When TaLi₇O₆ in R3 (+1.2% biaxial strain in the (0001) plane) is calculated with HISS, the computed energy gap is 6.9 eV.